Computed values

cubic LuNiSb(110) covered by orthorhombic BaNb2O6(010) / r²SCAN+rVV10 with HSE06 band edges / valence offset (film less substrate): -4.06 eV / conduction offset (film less substrate): -0.06 eV
cubic AlAs(110) covered by cubic ZrO2(110) / r²SCAN+rVV10 with HSE06 band edges / valence offset (film less substrate): -3.15 eV / conduction offset (film less substrate): -0.13 eV